Calculated properties

Task: estimate the r²SCAN result for CaZn2 in Imma.
Answer: mass density 4.59 g/cm3, ΔE vs. competing phases -35 meV/atom, cohesive energy 1.99 eV/atom and density of states at the Fermi level 0.47 per eV per atom

Task: estimate the r²SCAN result for ThCu2Al5 in Immm.
Answer: mass density 6.01 g/cm3, ΔE vs. competing phases 8 meV/atom, cohesive energy 4.33 eV/atom and density of states at the Fermi level 0.33 per eV per atom

Task: estimate the r2SCAN+rVV10 result for (NO2)8Rh(AsF6)7F6 in P-1.
Answer: mass density 3.29 g/cm3, ΔE vs. competing phases -3 meV/atom and cohesive energy 3.56 eV/atom

Task: estimate the r²SCAN result for Ta48Ge16N in P1 (spin-paired calculation).
Answer: mass density 14.74 g/cm3, cohesive energy 7.23 eV/atom and density of states at the Fermi level 0.565 per eV per atom

Task: estimate the r2SCAN+rVV10 result for LiNiIn4 in I4/mcm.
Answer: mass density 7.40 g/cm3, ΔE vs. competing phases 42 meV/atom, cohesive energy 3.05 eV/atom and density of states at the Fermi level 0.34 per eV per atom

Task: estimate the r2SCAN+rVV10 result for DyRhIn in P-62m.
Answer: mass density 10.19 g/cm3, ΔE vs. competing phases 6 meV/atom and density of states at the Fermi level 0.58 per eV per atom

Q: What does r2SCAN+rVV10 give for BiGa2S4 in P4/nnc?
A: The mass density is 4.71 g/cm3, the ΔE vs. competing phases is -27 meV/atom and the cohesive energy is 3.71 eV/atom.

Task: estimate the r2SCAN+rVV10 result for In17TcSe27 in P1.
Answer: mass density 5.91 g/cm3, ΔE vs. competing phases 30 meV/atom, cohesive energy 3.41 eV/atom and density of states at the Fermi level 0.00 per eV per atom

Task: estimate the r²SCAN result for VNi47Ge16 in I4/mmm.
Answer: mass density 9.29 g/cm3, ΔE vs. competing phases 10 meV/atom, cohesive energy 4.70 eV/atom and density of states at the Fermi level 0.45 per eV per atom

Q: What does r2SCAN+rVV10 give for Li13Mg3 in Amm2?
A: The mass density is 0.82 g/cm3, the ΔE vs. competing phases is 6 meV/atom, the cohesive energy is 1.67 eV/atom and the density of states at the Fermi level is 0.45 per eV per atom.

Task: estimate the GGA-PBEsol result for Ti4TaN4 in I4/m.
Answer: mass density 7.57 g/cm3, ΔE vs. competing phases 35 meV/atom and density of states at the Fermi level 0.43 per eV per atom

Q: What does r²SCAN give for CIPS (CuInP2S6) in Cc?
A: The mass density is 3.26 g/cm3, the ΔE vs. competing phases is 0 meV/atom and the cohesive energy is 3.53 eV/atom.

Task: estimate the r2SCAN+rVV10 result for Cd3PCl3 in P-3m1.
Answer: mass density 4.39 g/cm3, ΔE vs. competing phases 3 meV/atom and cohesive energy 2.60 eV/atom
Experiment gives Cd3PCl3 (trigonal, P-3) a density of 4.4 g/cm³ (powder, measured density).

Task: estimate the r²SCAN result for Ni2Rh3 in C2/m.
Answer: mass density 11.16 g/cm3, ΔE vs. competing phases 33 meV/atom, cohesive energy 5.09 eV/atom and density of states at the Fermi level 1.27 per eV per atom

Task: estimate the r2SCAN+rVV10 result for Ca3Se2Cl2 in R-3m.
Answer: mass density 3.15 g/cm3, ΔE vs. competing phases 14 meV/atom and cohesive energy 4.62 eV/atom

Task: estimate the r²SCAN result for AgCd2GaS4 in Pmn21.
Answer: mass density 4.69 g/cm3, ΔE vs. competing phases -1 meV/atom and cohesive energy 3.18 eV/atom
As measured, it has a density of 4.7557 g/cm³ (orthorhombic, X-ray density).

Task: estimate the r²SCAN result for CoRu3In in Cm.
Answer: mass density 11.01 g/cm3, ΔE vs. competing phases 300 meV/atom, cohesive energy 4.97 eV/atom and density of states at the Fermi level 0.92 per eV per atom

Q: What does r²SCAN give for Tb3GeSe2 in Immm?
A: The mass density is 7.92 g/cm3, the ΔE vs. competing phases is -23 meV/atom and the density of states at the Fermi level is 0.27 per eV per atom.

Q: What does r2SCAN+rVV10 give for MgCdSn2As4 in I-4?
A: The mass density is 5.06 g/cm3, the ΔE vs. competing phases is 0 meV/atom and the cohesive energy is 3.08 eV/atom.

Q: What does r2SCAN+rVV10 give for BaBe2N2 in I4/mcm?
A: The mass density is 4.57 g/cm3, the ΔE vs. competing phases is -109 meV/atom and the cohesive energy is 5.11 eV/atom.

Q: What does r²SCAN give for SrZnB2O5 in C2?
A: The mass density is 3.97 g/cm3, the ΔE vs. competing phases is 23 meV/atom and the cohesive energy is 5.93 eV/atom.

Task: estimate the r²SCAN result for RuRh4 in I4/m.
Answer: mass density 12.46 g/cm3, ΔE vs. competing phases 19 meV/atom, cohesive energy 5.60 eV/atom and density of states at the Fermi level 1.22 per eV per atom

Q: What does r²SCAN give for Nb3Mo7 in C2/m?
A: The mass density is 9.71 g/cm3, the ΔE vs. competing phases is 6 meV/atom, the cohesive energy is 5.97 eV/atom and the density of states at the Fermi level is 0.47 per eV per atom.

Task: estimate the r²SCAN result for Ba2Sr2As2O in I4/mmm.
Answer: mass density 4.92 g/cm3, ΔE vs. competing phases -59 meV/atom and cohesive energy 4.20 eV/atom

Q: What does r2SCANh give for Ti15VS32 in C2/m?
A: The mass density is 3.16 g/cm3 and the ΔE vs. competing phases is 28 meV/atom.

Q: What does r²SCAN give for TiIrGe in Pnma (no spin)?
A: The mass density is 11.37 g/cm3, the cohesive energy is 6.01 eV/atom and the density of states at the Fermi level is 0.773 per eV per atom.

Task: estimate the r²SCAN result for Zr4InC2 in Cmcm.
Answer: mass density 6.86 g/cm3, ΔE vs. competing phases 90 meV/atom, cohesive energy 6.48 eV/atom and density of states at the Fermi level 0.45 per eV per atom

Task: estimate the r²SCAN result for Ti13In3 in P-6m2.
Answer: mass density 5.58 g/cm3, ΔE vs. competing phases 26 meV/atom, cohesive energy 4.38 eV/atom and density of states at the Fermi level 0.62 per eV per atom

Task: estimate the r2SCAN+U result for HfMoO4 in C2/m.
Answer: mass density 7.72 g/cm3 and ΔE vs. competing phases 56 meV/atom

Task: estimate the r²SCAN result for PtAg5 in P-62m.
Answer: mass density 12.04 g/cm3, ΔE vs. competing phases 21 meV/atom, cohesive energy 3.35 eV/atom and density of states at the Fermi level 0.27 per eV per atom

Task: estimate the r²SCAN result for Ti2NbZn in Fm-3m.
Answer: mass density 6.47 g/cm3, ΔE vs. competing phases 87 meV/atom, cohesive energy 4.37 eV/atom and density of states at the Fermi level 0.99 per eV per atom

Task: estimate the r2SCAN+U+rVV10 result for MnTaOF5·4H2O in P2_1.
Answer: mass density 3.50 g/cm3 and ΔE vs. competing phases 3 meV/atom